Calculated properties

compound	system	method	remark	result
vacuum-separated HfO2 (112) slab containing 8 cation planes and constructed from the tetragonal structure (space group P42/nmc)	hkl for a 3.6 × 3.6 × 5.2 Å cell, 1 O_ads (peroxo) per 36 Å² cell per side	r2SCAN+rVV10	not checked against measurements	effective coordination number in cation layer 1 (counted from the surface, mean of both faces) 5.8; effective coordination number in cation layer 2 (counted from the surface, mean of both faces) 6.7; effective coordination number in cation layer 3 (counted from the surface, mean of both faces) 7.3; effective coordination number in cation layer 4 (counted from the surface, mean of both faces) 6.4
free-standing rutile (P42/mnm) GeO2(110) slab with 4 cation layers	2×1 supercell, 4 HF adsorbed on each surface per 36 Å² cell	r2SCAN+rVV10	not checked against measurements	effective coordination number in cation layer 1 (counted from the surface, mean of both faces) 6.0; effective coordination number in cation layer 2 (counted from the surface, mean of both faces) 6.0